CaZnCo2F8 (space group Cmmm) was studied in r2SCAN+U, where its stiffness matrix element C11 equals 193 GPa, its stiffness matrix element C12 equals 23.2 GPa, its stiffness matrix element C13 equals 94.9 GPa, its stiffness matrix element C22 equals 182 GPa, its stiffness matrix element C23 equals 67.0 GPa and its stiffness matrix element C33 equals 188 GPa.
Sb₂F₁₃ (space group P1̄) was studied in r2SCAN+rVV10, where its stiffness matrix element C44 equals 9.4 GPa, its stiffness matrix element C55 equals 11.0 GPa, its stiffness matrix element C66 equals 4.2 GPa, its stiffness matrix element C14 equals 4.3 GPa, its stiffness matrix element C15 equals -1.5 GPa and its stiffness matrix element C16 equals 0.6 GPa.
Within r2SCAN meta-GGA, AgO₂F (space group C222₁) is found to have a stiffness matrix element C11 of 28.3 GPa, a stiffness matrix element C12 of 22.7 GPa, a stiffness matrix element C13 of 16.6 GPa, a stiffness matrix element C22 of 58.1 GPa, a stiffness matrix element C23 of 18.3 GPa and a stiffness matrix element C33 of 27.9 GPa.
Ni₅FeV₄ (space group P4/mmm) was studied in r2SCAN meta-GGA, where its stiffness matrix element C11 equals 401 GPa, its stiffness matrix element C12 equals 87.0 GPa, its stiffness matrix element C13 equals 154 GPa, its stiffness matrix element C33 equals 361 GPa, its stiffness matrix element C44 equals 136 GPa and its stiffness matrix element C66 equals 26.4 GPa.
Within r2SCAN+rVV10, CH4N6 (space group P21/c) is found to have a stiffness matrix element C44 of 14.6 GPa, a stiffness matrix element C55 of 7.2 GPa, a stiffness matrix element C66 of 1.5 GPa, a stiffness matrix element C15 of -1.9 GPa, a stiffness matrix element C25 of 3.1 GPa and a stiffness matrix element C35 of 11.2 GPa.
Within r2SCAN meta-GGA, Ru₃MoSc₂ (space group Cmmm) is found to have a stiffness matrix element C44 of 84.8 GPa, a stiffness matrix element C55 of 76.3 GPa and a stiffness matrix element C66 of 113 GPa.
Within r2SCAN+U, CoLaSeO₆ (space group P312) is found to have a stiffness matrix element C11 of 294 GPa, a stiffness matrix element C12 of 135 GPa, a stiffness matrix element C13 of 105 GPa, a stiffness matrix element C33 of 238 GPa, a stiffness matrix element C44 of 63.5 GPa and a stiffness matrix element C15 of -30.5 GPa.
Within r2SCAN meta-GGA, LaMn10Si2 (space group C2) is found to have a stiffness matrix element C11 of 145 GPa, a stiffness matrix element C12 of 23.2 GPa, a stiffness matrix element C13 of 45.3 GPa, a stiffness matrix element C22 of 124 GPa, a stiffness matrix element C23 of 27.8 GPa and a stiffness matrix element C33 of 138 GPa.